Computed values

With r2SCAN+U+rVV10, we obtain for monoclinic PdCuCl6 (C2/m, No. 12) a nearest-neighbour Cu–Cl distance of 2.29 angstrom and a nearest-neighbour Pd–Cl distance of 2.33 angstrom.
Calculations on orthorhombic Fr2Sb3 (Fmmm, No. 69) with r2SCAN+rVV10 yield a shortest Sb–Sb distance of 2.77 angstrom and a nearest-neighbour Fr–Sb distance of 4.06 angstrom.
With r2SCAN, we obtain for monoclinic Cr5SrSe8 (Cm, No. 8) a nearest-neighbour Cr–Se distance of 2.47 angstrom and a nearest-neighbour Sr–Se distance of 3.19 angstrom.
With r2SCAN, we obtain for rhombohedral TcRh3Na4S8 (R-3m, No. 166) a nearest-neighbour Rh–S distance of 2.41 angstrom, a nearest-neighbour Tc–S distance of 2.44 angstrom and a nearest-neighbour Na–S distance of 2.82 angstrom.
Calculations on skutterudite IrSb3 with r2SCAN yield a nearest-neighbour Ir–Sb distance of 2.64 angstrom.
Calculations on trigonal RbNaB2H8 (P3m1, No. 156) with r2SCAN yield a nearest-neighbour B–H distance of 1.22 angstrom, a nearest-neighbour Na–H distance of 2.43 angstrom and a nearest-neighbour Rb–H distance of 2.78 angstrom.
Calculations on tetragonal GaRuY2C (P4/mmm, No. 123) with r2SCAN yield a nearest-neighbour Ru–C distance of 1.94 angstrom, a nearest-neighbour Y–C distance of 2.47 angstrom and a nearest-neighbour Y–Ga distance of 3.14 angstrom.
Calculations on tetragonal InAgZr2 (I4/mmm, No. 139) with r2SCAN yield a nearest-neighbour Zr–Ag distance of 3.08 angstrom and a nearest-neighbour Zr–In distance of 3.08 angstrom.
Calculations on LiMgIrO4 (Imma) with r2SCAN yield a nearest-neighbour Ir–O distance of 1.91 angstrom, a nearest-neighbour Li–O distance of 2.00 angstrom and a nearest-neighbour Mg–O distance of 2.07 angstrom.
With r2SCAN, we obtain for rhombohedral CaNbB2O6 (R-3, No. 148) a nearest-neighbour B–O distance of 1.38 angstrom, a nearest-neighbour Nb–O distance of 2.06 angstrom and a nearest-neighbour Ca–O distance of 2.38 angstrom.
With r2SCAN+U+rVV10, we obtain for CuZrI6 (C2) a nearest-neighbour Cu–I distance of 2.57 angstrom and a nearest-neighbour Zr–I distance of 2.75 angstrom.
With r2SCAN, we obtain for monoclinic SnZnLa3 (C2/m, No. 12) a shortest Zn–Zn distance of 2.89 angstrom, a nearest-neighbour La–Zn distance of 3.06 angstrom, a shortest La–La distance of 3.17 angstrom and a nearest-neighbour La–Sn distance of 3.22 angstrom.
With r2SCAN+rVV10, we obtain for monoclinic CaSrSb4 (Pm, No. 6) a shortest Sb–Sb distance of 2.91 angstrom, a nearest-neighbour Ca–Sb distance of 3.27 angstrom and a nearest-neighbour Sr–Sb distance of 3.36 angstrom.
With r2SCAN, we obtain for tetragonal AlMnPd2 (P4/mmm, No. 123) a nearest-neighbour Pd–Al distance of 2.60 angstrom and a nearest-neighbour Pd–Mn distance of 2.76 angstrom.
Calculations on orthorhombic Au2Ti5Si2 (Cmce, No. 64) with r2SCAN yield a shortest Si–Si distance of 2.35 angstrom, a nearest-neighbour Ti–Si distance of 2.52 angstrom and a nearest-neighbour Ti–Au distance of 2.69 angstrom.
Calculations on orthorhombic TaAg3S4 (Pmn21, No. 31) with r2SCAN yield a nearest-neighbour Ta–S distance of 2.28 angstrom and a nearest-neighbour Ag–S distance of 2.52 angstrom.
Calculations on HgGe4Br8 (C2/m) with r2SCAN+rVV10 yield a nearest-neighbour Ge–Br distance of 2.58 angstrom and a nearest-neighbour Hg–Br distance of 3.73 angstrom.
Calculations on rhombohedral ScTl2CsCl6 (R-3, No. 148) with r2SCAN+rVV10 yield a nearest-neighbour Sc–Cl distance of 2.49 angstrom, a nearest-neighbour Tl–Cl distance of 3.16 angstrom and a nearest-neighbour Cs–Cl distance of 3.35 angstrom.
Calculations on monoclinic SnHgNa2Te4 (C2, No. 5) with r2SCAN+rVV10 yield a nearest-neighbour Sn–Te distance of 2.75 angstrom, a nearest-neighbour Hg–Te distance of 2.82 angstrom and a nearest-neighbour Na–Te distance of 3.04 angstrom.
With r2SCAN, we obtain for cubic GaWNb6 (Pm-3, No. 200) a shortest Nb–Nb distance of 2.54 angstrom, a nearest-neighbour Nb–W distance of 2.89 angstrom and a nearest-neighbour Nb–Ga distance of 2.91 angstrom.
Calculations on tetragonal InTiZr2N (P4/mmm, No. 123) with r2SCAN yield a nearest-neighbour Ti–N distance of 2.04 angstrom, a nearest-neighbour Zr–N distance of 2.29 angstrom and a nearest-neighbour Zr–In distance of 3.07 angstrom.
With r2SCAN, we obtain for monoclinic PtCuLa2O6 (C2/m, No. 12) a nearest-neighbour Cu–O distance of 1.96 angstrom, a nearest-neighbour Pt–O distance of 2.03 angstrom and a nearest-neighbour La–O distance of 2.36 angstrom.
Calculations on Li4Co3OF11 (P1) with r2SCAN+U yield a nearest-neighbour Li–F distance of 1.85 angstrom, a nearest-neighbour Co–F distance of 1.86 angstrom and a nearest-neighbour Co–O distance of 1.86 angstrom.
With r2SCAN, we obtain for monoclinic InNi2Y4Si4 (C2/m, No. 12) a nearest-neighbour Ni–Si distance of 2.31 angstrom, a nearest-neighbour In–Si distance of 2.86 angstrom and a nearest-neighbour Y–Si distance of 2.90 angstrom.